HISS predicts that an O-vacancy complex with 2 N in place of 2 neighboring O, near the interface between amorphous Al2O3 and the amorphous InGa3Zn2O8 beneath it (0.3 Å into the a-InGa3Zn2O8 from interface 1) (remark: one site in one model; includes a wider rearrangement of the stack; the same calculation in HSE06 missed its lab check) has a (+3/0) charge transition level above the VBM of amorphous InGa3Zn2O8 of 2.66 eV.
HSE06 gives missing O atom with N added, near the boundary of amorphous HfO2 on amorphous InGa3Zn2O8 (0.1 Å into the a-HfO2 from interface 2) (remark: one site in one model; a metastable level; this method missed its lab check) a (0/-1) charge transition level above the VBM of amorphous InGa3Zn2O8 of 1.59 eV.